- ScRh5Al4 in P4/mmm: r²SCAN unscreened plasma energy of free electrons 3.95 eV, least unscreened plasma energy over polarisations 3.72 eV, lowest plasmon 19.06 eV, sunlight absorbed by an opaque piece 47 %, daylight through a 10 nm film 32 %, width of hyperbolic range 0.00 eV
- orthorhombic Fe₂MnGa in Immm: r²SCAN unscreened plasma energy of free electrons 5.52 eV, least unscreened plasma energy over polarisations 5.44 eV, lowest plasmon 17.05 eV, plasmonic quality −ε1/ε2 at 633 nm 0.23, sunlight absorbed by an opaque piece 39 %, daylight through a 10 nm film 30 %
- Zr3Pd2Zn in P4mm: r²SCAN unscreened plasma energy of free electrons 3.09 eV, least unscreened plasma energy over polarisations 2.43 eV, lowest plasmon 11.94 eV, plasmonic quality −ε1/ε2 at 633 nm 0.04, sunlight absorbed by an opaque piece 41 %, daylight through a 10 nm film 22 %
- tetragonal YScMgRu in P4mm: r²SCAN unscreened plasma energy of free electrons 3.50 eV, least unscreened plasma energy over polarisations 3.06 eV, lowest plasmon 11.47 eV, sunlight absorbed by an opaque piece 44 %, daylight through a 10 nm film 25 %, width of hyperbolic range 0.00 eV